Q: What does rev-vdW-DF2 give for WOI2 adsorbed on Si-terminated tetragonal WSi2(112) (remark: the surface itself rearranges; some starts fell apart, so it may be short-lived)?
A: The closest W(ads)–Si(surf) contact is 2.49 Å, the shortest adsorbate-surface W-W bond length is 3.05 Å, the closest I(ads)–Si(surf) contact is 2.59 Å, the closest O(ads)–Si(surf) contact is 1.69 Å, the closest O(ads)–W(surf) contact is 2.12 Å and the d_max(W-I) within the adsorbate is 2.99 Å.